1. Ag2Au2TeSe (Cmm2, #35): LDA (remark: doubtful: the cell and its end members may not have kept one structure) energy of mixing from Ag4TeSe and Au4TeSe in the P4mm structure -28.74 meV/atom